strontiofluorite (SrF₂) by r²SCAN → formation energy from the elements -4.2 eV/atom [experimental value: formation enthalpy -1216.3 kJ/mol, or -4.202 eV/atom (298 K)]